With RPBE-D3(0) on r2SCAN+rVV10 geometries, we obtain for one CO molecule on free-standing monolayer 1H-MoS2, vacancy of one Mo plus all six S neighbours (remark: r2SCAN+rVV10 missed its lab check on the few such cases measured; the empty opening is metastable; one such state, which may not be the lowest) an energy relative to the free gas (chemisorbed) of -2.23 eV.